Simulation summary

With HSE06 hybrid DFT, we obtain for O on As's site with added H near the interface of Al2O3 on As-terminated In0.5Ga0.5As(001) (4.4 Å into the In₀.₅Ga₀.₅As from its upper (001) interface with Al₂O₃, arsenic-terminated (interface 1)) (remark: one site in one model; a metastable level; this method missed its lab check) a (+1/0) charge transition level above the VBM of In₀.₅Ga₀.₅As of 0.23 eV.